At the transition-state theory on r²SCAN+rVV10 (no better than guessing on published processes) level, the initial uptake of pentakis(dimethylamido)tantalum with no inhibitor on clean Mo(110) vs. amorphous SiO2 with 4.1 OH/nm² (precursor supplied at 10 Pa) (remark: this method missed its lab check on sticking probabilities; first steps on ideal surfaces, not a film's selectivity; one patch of a glass that a learned potential made; the slab has a lower form; this approach missed its lab check on selectivity; uptake on Mo(110) may be too high) shows a decadic logarithm of the uptake rate ratio r(Mo(110))/r(SiO2) at 150 °C of 0.0, a decadic logarithm of the uptake rate ratio r(Mo(110))/r(SiO2) at 250 °C of 0.0 and a decadic logarithm of the uptake rate ratio r(Mo(110))/r(SiO2) at 350 °C of 0.0.
According to r²SCAN-D4//ωB97X-D3(BJ), the gas-phase silylation reaction Rh(CH2CHCH2)(CO)2 + SiH4 → Rh(SiH3)(CO)2 + CH3CHCH2 (remark: not checked against measurements) has a relative enthalpy ΔH of the singlet TS in step 1 of 2 at 298 K (separated reactants as zero) of 18.1 kJ/mol.
According to rev-vdW-DF2, interstitial oxygen just below the aluminum-terminated (110) surface of Al3Ta (least strongly bound atom of the O adlayer (10.0 nm⁻², 7 per cell), lowest-energy site at a depth of up to 2.15 Å, other adatoms remaining on the surface) (remark: metastable, as a structure with another adatom moved lies over 1 eV lower) has a frozen-host frequency of the lowest-lying of the three vibrational modes of the oxygen atom of 309 1/cm, a middle of the three vibrational frequencies of O (host atoms fixed) of 382 1/cm and a frequency ν of the stiffest of the three localized O modes with the host held fixed of 538 1/cm.
According to rev-vdW-DF2, the reaction Ir(Cp)* → Ir* + (Cp)* on Al/Ir-terminated IrAl(110) (remark: DFT didn't follow the whole path) has a TS Ir···C distance (bond cleavage) of 2.97 angstrom, a magnitude of the TS imaginary frequency with the slab atoms held fixed of 32 1/cm, a q_Bader(ads) at the TS of -1.46 e and a change in forward activation energy on including zero-point energy of -0.07 eV.
At the ωB97M-V//ωB97X-D3(BJ) level, the CBr2 + Br channel of gas-phase CBr3 dissociation (remark: not checked against measurements) shows a bond dissociation energy D_0 of 2.23 eV.
According to r²SCAN ΔSCF on HSE06 geometries, an O atom (bonded to 2 Si at 1.63 Å with an angle of 130°; 5.0 Å from the defect's centre; 4.4 Å into the amorphous SiO2 from the interface at the Ga face (0001) of GaN) at an O vacancy (charge 0; 3.6 Å into the amorphous SiO2 from the interface at the Ga face (0001) of GaN) in a stack of SiO2/GaN system (polar GaN orientations) (remark: atoms' shifts narrowly missed their lab check; one small model of the interface) has an O 1s core-level shift with respect to the mean binding energy in the interior of a-SiO2 without the defect of -0.22 eV.
At the rev-vdW-DF2 level, CH2CC on CN/Ru(0001) at a precoverage of 3.9 CN/nm² (slab area 1.02 × 10⁻¹⁴ cm² per cell) (remark: the layer rearranges into a higher form than its reference, and a lower one may exist) shows a d_min(C–Ru), adsorbate C to surface Ru of 2.00 angstrom, a longest C-C bond length in the adsorbate of 1.41 angstrom and a largest C-H bond length inside the adsorbate of 1.10 angstrom.
At the r²SCAN ΔSCF on r²SCAN+rVV10 geometries level, an O atom (bonded to C and Hf; accepting an H bond from O; one of 3 alike) of intact adsorbed Hf(OMe)4 on hydroxylated α-Al2O3(0001), with 15.3 bridging OH per nm² (coverage 0.73 per nm²) (remark: not checked against measurements) shows an O 1s core-level shift with respect to O bound to C and Hf in gaseous hafnium tetramethoxide of -1.81 eV, an initial-state part of the O 1s shift (relative to O bonded to C and Hf in gaseous Hf(OMe)4) of -0.98 eV and a final-state (screening) part of the O 1s shift (relative to O bonded to C and Hf in gaseous Hf(OMe)4) of -0.83 eV.
According to r²SCAN on r²SCAN+rVV10 geometries, a C atom (in a molecule with no bond to the surface; bonded to 2 C and N) of intact adsorbed aniline on α-cristobalite SiO2(101) surface with 4.9 single silanol groups per nm² (θ = 0.61 nm⁻²) has a Bader effective charge of carbon in the ground state of 0.27 e, a C Bader charge (core-hole state, incl. hole charge) of -0.85 e and an adsorbate Bader electron gain in the core-hole state (overstates charge transfer) of 0.07.
According to DFT-r2SCAN, an O atom (bonded to 2 In and 1 Ga; 3.80 Å from the defect) at interstitial H (charge -1; as a hydroxyl; nearest metals Zn at 2.5 Å, Ga at 2.5 Å, In at 2.7 Å, In at 2.8 Å and Ga at 3.0 Å) in amorphous indium gallium zinc oxide with an atomic ratio of In:Ga:Zn = 3:2:1 (remark: not checked against measurements; a learned potential made the glass; metals trap two of the electrons, and in HSE06 such forms are almost never as stable as charge +1; without the cell's charged background, about 0.2 eV higher per unit of positive charge; with the core hole its sign may differ) has an O 1s binding energy shift in the initial-state approximation, relative to the O mean in the pristine film of -0.17 eV and an O 1s binding energy shift in the initial-state approximation, relative to the same atom without the defect of 0.11 eV.
At the DFT-HSE06 level, B on Si's site next to In on Si's site in diamond cubic Si (space group Fd-3m) (charge -1, spin 1/2, about C3v symmetry, nucleus: In with 1 B at 2.46 Å and 3 Si at 2.56 Å, part of the defect, 2.46 Å from the atom with the most spin) (remark: the isotropic part lacks core polarization) shows a ¹¹⁵In HFC tensor principal value closest to zero of -105 MHz, a ¹¹⁵In A-tensor principal component (middle in magnitude) of -105 MHz and a largest-magnitude principal component of the indium-115 hyperfine interaction of 155 MHz.
According to DFT-HSE06, Va_{O}–H_{i} in alpha-beryllia (minimum-energy configuration at every charge state) (remark: not checked against measurements) has a min eig(P_ij), elastic dipole tensor, q = -3, E_F − E_VBM = 0 (positive for expansion) of 16.4 eV, an intermediate principal value of the force dipole tensor (elastic dipole, positive for dilation of the crystal) in the -3 charge state, E_F at the valence band top of 19.3 eV and a maximum eigenvalue of the elastic dipole tensor P_ij for q = -3 and E_F = E_VBM (positive = expansive) of 31.6 eV.
At the PBE0-D3(BJ) level, the gas-phase reaction TiCl3(OPh) → TiCl3 + OPh shows a length of the Ti-O bond to the dissociating ligand before dissociation of 1.736 angstrom, a total Wiberg-Mayer bond order to the leaving ligand of 1.13, a relaxed bond force constant k_relaxed for the bond that dissociates of 472 N/m, a Bader fragment charge of the leaving ligand before dissociation of -0.46 e and a bond snapping energy (electronic, unrelaxed fragments) of 368 kJ/mol.
At the DFT-PBEsol level, W on Zr's site in a stack of orthorhombic Hf0.5Zr0.5O2 between W(001) electrodes with 6.0 more O per nm² (2.6 Å from the electrode surface plane at interface 1, coordinated by 7 O, 7.5×10¹³ cm⁻²) (remark: one site in one model; not checked against measurements) shows a formation energy at the electrode's Fermi level (against bcc W and hcp Zr) of 5.32 eV.
At the PBEsol on r²SCAN geometries level, zirconium on a nickel site at an antiphase domain boundary lying on (110) in NiAl (nickel monoaluminide) (space group Pm-3m) (displacement vector 1/2[1-11], after lateral displacement from the ideal structure) (remark: not checked against measurements) shows a segregation energy at the site closest to the fault plane (negative = bound) of -0.803 eV.
According to LDA on r²SCAN+rVV10 geometries, a polar o-phase (Pca21) HfO2 (100) film with 6 layers of metal ions and vacuum on both sides (polar axis c, 1×2 cell, bare, doped with 1 La for Hf and 1 interstitial H per 51 Å² cell, dopants in the second cation layer) (remark: the same calculation in r2SCAN+rVV10 missed its lab check; includes a lasting rearrangement of the host; includes a move of the H to the surface; the doped film is only metastable with the dopants in the middle) has a seg. energy w.r.t. mid-film (negative means favorable) of -0.507 eV per La.
According to LAK on r²SCAN geometries, an O atom (bonded to 4 In; 2.86 Å from the defect) at an O vacancy (charge +2; the missing O was bonded to 3 In; nearest metals In at 2.0 Å, In at 2.3 Å, In at 2.7 Å, In at 3.2 Å and In at 3.3 Å) in In-Zn-O in the amorphous phase (In:Zn at. ratio 5:1) (remark: such values missed their lab check; a learned potential made the glass) has a ¹⁷O QCC (C_Q) of -1.48 MHz.
At the RPBE on PBEsol geometries level, the 1/2⟨111⟩ screw dislocation in V (space group Im-3m) (Burgers vector 1/2⟨111⟩, line along ⟨111⟩, dipole array with cores 22 Å apart) (remark: not checked against measurements) shows a dislocation line energy (core + elastic) of 0.369 eV/Å.
At the PBE0-D3(BJ)/SMD//B3LYP-D4 with no outer waters level, ligand substitution in water (C4H4O6²⁻ + [Fe(H2O)6]³⁺ ⇌ [Fe(C4H4O6)(H2O)4]⁺ + 2 H2O) (ligand, in any protonation state: L-tartrate) (remark: the same calculation in ωB97M-V/SMD missed its lab check; the method's mean absolute error on like measurements is 8.8 log units) shows a log K for binding at 25 °C of 24.6.
According to r²SCAN+rVV10, a (110)-cut slab of B1-GaN (Fm-3m) with 16 cationic layers and vacuum on both sides (adsorbate-free) (remark: not checked against measurements) has a longitudinal surface stress along the 2.98 Å edge of the surface cell (negative if compressive) of -20.66 N/m, a surface stress perpendicular to the 2.98 Å cell edge (tensile positive) of -11.88 N/m and a magnitude of the shear component of the surface stress along the 2.98 Å axis of 2.23 N/m.
According to vdW-DF2, CF2 adsorbate on the clean (111) surface of copper (not dissociated, surface concentration 1.14E14 cm-2) has a d_min(C_ads-Cu_surf) of 2.06 angstrom.
According to DD-r²SCAN, F on O's site in hexagonal La2O3 (space group P-3m1) (in its lowest form at each charge) (remark: unreliable, as a carrier is only weakly bound; not checked against measurements) has a min eig(P_ij), elastic dipole tensor, q = -1, E_F − E_VBM = 0 (positive for expansion) of 2.8 eV, an intermediate principal value of the force dipole tensor (elastic dipole, positive for dilation of the crystal) in the -1 charge state, E_F at the valence band top of 8.4 eV and a maximum eigenvalue of the elastic dipole tensor P_ij for q = -1 and E_F = E_VBM (positive = expansive) of 8.4 eV.
According to PBEsol on r²SCAN geometries, interstitially incorporated Ti in amorphous Ru70Ta30 (largest-void insertion with ionic relaxation, mean of the per-site values) (remark: the same calculation in r2SCAN missed its lab check; a learned potential made the glass; some hops end in hardly any well; single hops understate the barrier to diffusion) has a lowest barrier for a single hop of 1.72 eV.
According to RPBE on rescaled rev-vdW-DF2 geometries, one Mn solute atom at a top-plane substitutional site of the Ir(211) stepped surface (remark: the same calculation in rev-vdW-DF2 missed its lab check on pure metals) has an energy change on replacing one Ir with Mn (free-atom Mn and solid Ir references) of -4.21 eV and an E_seg (vs. equivalent site 4.6 Å deep, negative when this site is preferred) of -0.35 eV.